Calculated properties

Ti3Ta4W12Ru4Os4Sn3 [Cmmm] was studied in Meep, on r2SCAN, where its WGP extinction ratio at λ = 248 nm equals 36.0 dB and its transmittance of the wire-grid polarizer at 248 nm equals 47 %.
Within Meep, on r2SCAN, TiTa4W4Sn intermetallic [R3m] is found to have a WGP extinction ratio at λ = 248 nm of 35.8 dB and a transmittance of the wire-grid polarizer at 248 nm of 48 %.